First-principles data

Compound  System  Method  Remark  S···S separation between the attacked centre and the departing atom [Å]  Distance between the attacked S and the O of the molecule [Å]  Separation between the incoming molecule's O and the transferred H [Å]  r(leaving S···transferred H) [Å]
a-GeS2  reaction S-S + H2O → S-OH + H-S of one molecule with one S-S bond, at one 2.06 Å bond picked for a low transition state, with the attacked S bonded to 1 S and 1 Ge, and the leaving S to 1 S and 1 Ge at an angle of 100° to the bond, with the molecule beside it, before it reacts  r2SCAN+rVV10  a learned potential made the glass  2.05  5.17  0.97  6.59